{"formula": "bare ruthenium(0001)", "case": "tricarbonyl(trimethylenemethane)ruthenium adsorbed on a full inhibitor layer of iodoethane (bound by EtI → C2H4* + I* + ½ H2; 2.5 per nm²), less one molecule per cell,, 1.57 nm² of surface per supercell", "xc": "rev-vdW-DF2//r2SCAN+rVV10", "remark": "not checked against measurements; the inhibitors move aside, over an unknown barrier", "molecular ΔE_ads (negative for binding) [eV]": -2.89}